[GFN1-xTB (tight binding)] ordered Ga₀.₃₇₅Al₀.₆₂₅As (P3m1, trigonal): volume = 22.5 Å³/atom